Computed values

With r2SCAN+rVV10, we obtain for Au(NO2)(NO3)4 (P21/c) an effective mass of electrons at an angle of 8° to the normal of the ab plane of 8.3 m₀ and an electron effective mass m_e* at 8° from a of 14 m₀.

With r2SCAN, we obtain for CuMg9O10 (C2/m) a conduction-band effective mass along b of 8.8 m₀.

With r2SCAN, we obtain for Mg4Sb2O (I4/mmm) an in-plane (ab) electron effective mass of 0.34 m₀ and an effective electron mass in the c direction of 0.18 m₀.

With r2SCAN, we obtain for Sr3Th3NpN8 (R-3m) an in-plane (ab) electron effective mass of 1.1 m₀ and an effective electron mass in the c direction of 1.7 m₀.

With r2SCAN+rVV10, we obtain for C15H10N4 (P-1) an effective mass of electrons at an angle of 8° to the crystallographic b axis of 4.3 m₀ and an electron effective mass at 3° from [1−11] of 12 m₀.

Calculations on Rb3Mn2Br4Cl3 (Immm) with r2SCAN+U+rVV10 yield a conduction-band effective mass along b of 0.50 m₀, an electron effective mass along a of 0.60 m₀ and an effective electron mass in the c direction of 2.1 m₀.

Calculations on SrCuZnF6 (C2) with r2SCAN yield an electron effective mass m_e* at 17° from a of 18 m₀ and a conduction-band effective mass along b of 37 m₀.

With r2SCAN, we obtain for Ac(CN2)F (P21/m) an electron effective mass m_e* at 3° from a of 0.86 m₀, a conduction-band effective mass along b of 0.90 m₀ and an effective mass of electrons at an angle of 3° to the normal of the ab plane of 1.1 m₀.